Computed values

| Compound | Symmetry | Case | Theory | Remark | Substitutional energy [eV] |
|---|---|---|---|---|---|
| Cd3SeTe2 | P3m1 | As substitutional on Se (site 2 of 2), 1-in-6 replacement | DFT-PBEsol | - | 1.77 |
| ordered Ga0.75Al0.25P | Amm2 | In substitutional on Ga (site 2 of 2), 1-in-12 replacement | MACE-MPA-0 (machine-learned potential) | - | 0.62 |
| CdSnS3 | R32 | Bi substituting for Sn, 1 in 6 | MACE-MPA-0 (machine-learned potential) | - | 0.50 |
| W2S3Se | P-6m2 | Cl substituting for S (site 3 of 3), 1 in 18 | DFT-PBE | doubtful: it includes the strain energy of another functional's geometry | 1.65 |
| scheelite-type barium tungsten oxide | - | Pb substitutional on Ba, 1-in-4 replacement | DFT (LDA) | doubtful: it includes the strain energy of another functional's geometry | 4.66 |
| ordered CdS0.5Se0.25Te0.25 | P3m1 | Au substitutional on Cd (next to 1 S and 3 Se), 1-in-16 replacement | DFT-PBEsol | - | 1.86 |
| β-trisilicon tetranitride | - | B substitutional on Si, 1-in-12 replacement | DFT-PBEsol | - | 2.65 |
| rock-salt SrTe | Fm-3m | Zn substituting for Sr, 1 in 16 | DFT (LDA) | doubtful: it includes the strain energy of another functional's geometry | 4.61 |